First-principles data

| Compound | Symmetry | System | Theory | Remark | max. atomic spin moment ms [μB] |
|---|---|---|---|---|---|
| NiMn2SnO6 | #146 | biaxial ε∥ = +3%, (0001) plane | MS2 | - | 4.162 |
| Ca2FeSbO6 | #11 | - | PBE+U | - | 4.270 |
| LiFeMn2O6 | #146 | - | HSE06 | - | 3.899 |
| Li2MnO2 | #71 | - | r2SCAN | not the ground state; doubtful: the run may have ended in a false, metastable or unconverged electronic or spin state | 2.573 |